Al₂Au₈Sc [C2/m] by r²SCAN -> N(EF) with SOC 0.25 per eV per atom
ScYRb₂Se₄ [P2/m] by r2SCAN+rVV10 -> cell volume per atom 29 Å³/atom
Pu₂LuO₄ [Fd3̄m] by r2SCAN+U -> magnetization M 1.6 μ_B/atom
NaTi3F10 [Fdd2] by r2SCAN+U -> first-neighbor distance r(Ti–F) 1.84 Å, first-neighbor distance r(Na–F) 2.14 Å